First-principles data

r2SCAN run on lithium chloride (space group P42/mnm) finished: ρ = 1.65 g cm⁻³, energy above the convex hull of competing phases = 13 meV per atom, cohesive energy = 3.50 eV per atom; vs measured: LiCl (NaCl type, Fm-3m): cohesive energy 3.58 eV per atom; LiCl (rock-salt, Fm-3m): density 2.07 g/cm³
r2SCAN+rVV10 run on HgPO3Cl (space group P21) finished: ρ = 5.14 g cm⁻³, energy above the convex hull of competing phases = 16 meV per atom, cohesive energy = 4.00 eV per atom